DFT results

Within rev-vdW-DF2, CH3 adsorbed on Ru(0001) precovered with 1.9 (Cp) per nm² (1.59 nm² cell) is found to have a shortest bond from adsorbate C to surface Ru of 2.29 Å and a C-H bond length within the adsorbate of 1.12 Å.
An In atom (with a share of the trapped electrons; neighbours O at 2.20, 2.21, 2.23, 2.25 and 2.25 Å; nearest metal In at 2.78 Å; 2.31 Å from the defect) at interstitial H (charge -1; as a hydroxyl; nearest metals Zn at 2.2 Å, In at 2.3 Å, In at 2.6 Å, In at 2.8 Å and In at 3.4 Å) in amorphous In-Zn oxide (In:Zn = 5:1) was studied in r2SCAN meta-GGA (remark: a learned potential made the glass; it may ionize in a larger cell; metals trap two of the electrons, and in HSE06 such forms are almost never as stable as charge +1), where its gain of s electrons in the atom's sphere (relative to the same atom without the defect) equals 0.06.
Within ωB97X-D3(BJ), the gas-phase reaction MoH2Cp2 + cyclo[NHSiH2NHSiH2] → MoH(cyclo[NSiH2NHSiH2])Cp2 + H2 (second reactant: a molecular model of a silazane ring of two Si; surface modeled: silicon nitride) (remark: a structure keeps a stray imaginary mode) is found to have a reaction entropy at 298 K and 1 bar of -44.0 J/(mol K) and a zero-point contribution to the reaction enthalpy of -18.6 kJ/mol.
Within r2SCAN meta-GGA, an O atom (bonded to 3 Ga; 1.91 Å from the defect) at an O vacancy (charge 0; the missing O was bonded to 3 Ga; nearest metals Ga at 1.2 Å, Ga at 1.7 Å, Ga at 2.6 Å, Ga at 3.1 Å and Ga at 3.1 Å) in amorphous gallium zinc oxide with an atomic Ga:Zn ratio of 5:1 (remark: such values missed their lab check; a learned potential made the glass; includes a lasting rearrangement of the glass) is found to have a quadrupole coupling C_Q of ¹⁷O of 5.55 MHz and a field-gradient asymmetry η of 0.49.
Within HSE06 on r2SCAN+rVV10 geometries, an isolated slab with 2 metal-atom layers built from bulk antipolar Pbca Hf0.5Zr0.5O2 in the (001) orientation (clean slab, Hf and Zr on alternating planes, indexed to a 10.0 × 5.2 × 5.1 Å bulk cell) (remark: not checked against measurements; the film left that phase as it relaxed, and what it became depends on the search; the k-mesh can miss a band edge) is found to have an ionisation energy (mean of both faces) of 8.87 eV, an electron affinity (mean of both faces) of 2.64 eV and a calculated band gap (counting any surface states) of 6.23 eV.
Within rev-vdW-DF2, an isolated Fe adatom on a 1T-ZrS2 monolayer (remark: the same calculation in r2SCAN+rVV10 missed its lab check on barriers) is found to have a hopping diffusion barrier in the easiest direction of 1.303 eV.
Within r2SCAN on HSE06 geometries, a molybdenum interstitial defect in wurtzite gallium nitride [P63mc] (charge +1, spin 1/2, about C3v symmetry, nucleus: Ga with 4 N at 1.93 to 1.95 Å, 3.78 Å from the atom with the most spin, mean of 3 alike) (remark: the isotropic part lacks core polarization; in a test radical the isotropic part was over 25% off the all-electron value) is found to have an isotropic ⁶⁹Ga hyperfine coupling a of 27.3 MHz and an axial ⁶⁹Ga hyperfine coupling b (A∥ = a + 2b) of 1.89 MHz.
Within optB88-vdW//rev-vdW-DF2, the reaction NiCp(NO)* → Ni(Cp)* + NO* on Al/Ni-terminated NiAl(110) precovered with 10.7 H per nm² (simulation cell of 0.94 nm² in the surface plane) (remark: the same calculation in rev-vdW-DF2 missed its lab check on clean surfaces' barriers; the layer rearranges into a higher form than its reference, and a lower one may exist; the barrier may be too high, as the path starts above the reactants' lowest state) is found to have an activation barrier from the adsorbed reactant of 0.95 eV.
A tungsten interstitial defect in α-alumina [R-3c] (charge +2, spin 1, about S6 symmetry, nucleus: O with 4 Al at 1.86 to 2.00 Å, 3.3 Å from the atom with the most spin, mean of 6 alike) was studied in r2SCAN on HSE06 geometries (remark: in a test radical the isotropic part was over 25% off the all-electron value), where its isotropic ¹⁷O hyperfine coupling a equals 0.36 MHz and its axial ¹⁷O hyperfine coupling b (A∥ = a + 2b) equals -0.23 MHz.
Within r2SCAN+rVV10, the band of the rock of CH3 bonded to C (mixed with the skeletal bend at Al bonded to C and three O; the 4th highest in wavenumber of 4 such; one mode per cell) at the reacting site before the step O-AlMe(OiPr)* + H2O → O-Al(OH)(OiPr)* + CH4 (earlier: AlMe2(OiPr) monomer binds at O-H and loses Me as CH4) on InGaZnO4 (amorphous, surface OH: 6.9 nm⁻²) (lateral cell size 1.2 nm²) (remark: one small patch, and a learned potential made the glass) is found to have a share of the named motion in the band of 20 %.
Within RPBE, Si diffusion along the coincidence interface of Rh(111) with Si-terminated 3C-SiC(111) (surface cell ratio 4:3, misorientation 30°, ε1 = 0.7% and ε2 = 0.7% in SiC) (remark: the same calculation in r2SCAN missed its lab check; an idealized interface) is found to have an energy of the substitutional Si above the most stable state of Si there of 0.00 eV, an energy of the pair of substitutional Si and a vacancy on Rh sites above the most stable state of Si there of 1.29 eV and an energy of the Si interstitial or interstitialcy above the most stable state of Si there of 1.75 eV.
Within DD-r2SCAN, a magnesium-on-silicon substitution complexed with a silicon vacancy in 4H-silicon carbide (kk configuration on Si sites, total magnetic moment 1 μ_B for q = -1 and 2 μ_B for q = -2, metastable configuration for q = -2) (remark: the same atoms are lower as another defect; may be a broken-symmetry spin state; the spin is unsure; the pair isn't bound at some charges; such values missed their lab check) is found to have a vertical emission energy if radiative (electron capture at charge -1) of 1.20 eV, a vertical photoionization energy (electron release from charge -2) of 2.41 eV, a vertical emission energy if radiative (hole capture at charge -2) of 1.09 eV and a vertical photoionization energy (hole release from charge -1) of 2.31 eV.